Simulation summary

anatase TiO2 with 1 Y for Ti and 1 P for Ti in 8 formula units, lowest arrangement found, stress-free, space group Cm | r2SCAN+rVV10 (remark: not checked against measurements; the anatase cell is partly reconstructed) | largest deviation of O from its ideal lattice site: 1.14 Å
SrTiO<sub>3</sub> (perovskite, 8 f.u. cell, 4 Ba in place of Sr), one quasi-random cell, (001) film at +3% biaxial strain, space group Ama2 | r2SCAN+rVV10 (remark: not checked against measurements; for one orientation of the dopants) | largest deviation of O from its ideal lattice site: 0.11 Å
SrTiO<sub>3</sub> perovskite (2 Y_Ti + 1 O vacancy per 8 f.u.), lowest in energy of the arrangements tried, cell shape and volume relaxed, space group P1 | r2SCAN+rVV10 (remark: not checked against measurements) | largest deviation of O from its ideal lattice site: 0.74 Å
(Al, Sb) co-doped rutile TiO<sub>2</sub> with 1 Al and 1 Sb on Ti sites in 16 formula units, lowest arrangement found, stress-free, space group Fmm2 | r2SCAN+rVV10 (remark: not checked against measurements) | largest deviation of O from its ideal lattice site: 0.06 Å
anatase polymorph of TiO<sub>2</sub> with 1 Sr and 2 Ta incorporated substitutionally at Ti sites for every 16 formula units, lowest in energy of the arrangements tried, cell shape and volume relaxed, space group C2 | r2SCAN+rVV10 (remark: not checked against measurements) | largest deviation of O from its ideal lattice site: 0.72 Å
Ruddlesden-Popper phase Sr<sub>3</sub>Ti<sub>2</sub>O<sub>7</sub> with 2 Hf substituted for Ti in a cell of 2 formula units, lowest arrangement found, stress-free, space group Cc | r2SCAN+rVV10 (remark: not checked against measurements) | largest deviation of O from its ideal lattice site: 0.49 Å
perovskite BaTiO3 with 1 Ca for Ba in 8 formula units, stress-free, space group R3m | r2SCAN+rVV10 (remark: not checked against measurements; functionals give different space groups) | largest deviation of O from its ideal lattice site: 0.06 Å
(La, N) co-substituted perovskite SrTiO<sub>3</sub> (1 La on Sr sites and 1 N on O sites per 8 formula units), lowest in energy of the arrangements tried, cell shape and volume relaxed, space group P1 | r2SCAN+rVV10 (remark: not checked against measurements) | largest deviation of O from its ideal lattice site: 0.25 Å | largest deviation of N from its ideal lattice site: 0.10 Å
8-formula-unit perovskite SrHfO<sub>3</sub> cell containing 1 Al in place of Hf and 1 H on interstitial sites, lowest in energy of the arrangements tried, cell shape and volume relaxed, space group P1 | r2SCAN+rVV10 (remark: not checked against measurements) | largest deviation of O from its ideal lattice site: 0.70 Å | mean H–X distance (X = bonded atom): 0.992 Å | minimum bond length around H: 0.992 Å | effective coordination number (ECoN) of H: 1
SrTiO<sub>3</sub> (perovskite, 4 f.u. cell, 1 Zr in place of Ti), biaxially strained (110) film, ε = 0%, space group P1 | r2SCAN+rVV10 (remark: not checked against measurements; for one orientation of the dopants) | largest deviation of O from its ideal lattice site: 0.37 Å
perovskite SrTiO3 with 1 In for Ti and 1 interstitial H in 8 formula units, lowest arrangement found, stress-free, space group P1 | r2SCAN+rVV10 (remark: not checked against measurements) | largest deviation of O from its ideal lattice site: 0.63 Å | mean H–X distance (X = bonded atom): 0.990 Å | minimum bond length around H: 0.990 Å | effective coordination number (ECoN) of H: 1
(Y, Ta) co-doped rutile TiO<sub>2</sub> with 1 Y and 1 Ta on Ti sites in 8 formula units, lowest-energy config. found, stress = 0, SG Cm | r2SCAN+rVV10 (remark: not checked against measurements) | largest deviation of O from its ideal lattice site: 0.25 Å
Ruddlesden-Popper phase Sr<sub>2</sub>TiO<sub>4</sub> with 2 Ba substituted for Sr in a cell of 4 formula units, lowest arrangement found, stress-free, space group Pmma | r2SCAN+rVV10 (remark: not checked against measurements) | largest deviation of O from its ideal lattice site: 0.10 Å
anatase polymorph of TiO<sub>2</sub> with 1 Lu and 1 Ta incorporated substitutionally at Ti sites for every 8 formula units, lowest in energy of the arrangements tried, cell shape and volume relaxed, space group P2 | r2SCAN+rVV10 (remark: not checked against measurements; its symmetry isn't settled) | largest deviation of O from its ideal lattice site: 0.19 Å
(Sc, F) co-substituted perovskite CaTiO<sub>3</sub> (1 Sc on Ti sites and 1 F on O sites per 8 formula units), lowest in energy of the arrangements tried, cell shape and volume relaxed, space group P1 | r2SCAN+rVV10 (remark: not checked against measurements) | largest deviation of O from its ideal lattice site: 0.58 Å | largest deviation of F from its ideal lattice site: 0.58 Å
perovskite-type SrTiO<sub>3</sub>/CaTiO<sub>3</sub> superlattice with (111) interfaces, P21 phase, 1/3 stacking of cation planes, no applied stress | r2SCAN+rVV10 (remark: not checked against measurements) | largest deviation of O from its ideal lattice site: 0.44 Å